{"compound": "Li2MgZnAs2", "space_group": "I-42d", "method": "r²SCAN", "crystallographic density D_x [g/cm3]": 3.82, "energy above the convex hull of competing phases [meV per atom]": 14, "cohesive energy (E_coh) [eV/atom]": 2.76}